K2MnF6 (P63mc) was studied in r2SCAN+U, where its Curie Weiss temperature equals -0.49 K.
ZrIr2In7 (I4/mmm, tetragonal) was studied in r²SCAN, where its mean Bader basin volume (Zr) equals 17.6 Å³, its mean Bader basin volume (Ir) equals 24.8 Å³ and its mean Bader basin volume (In) equals 21.4 Å³.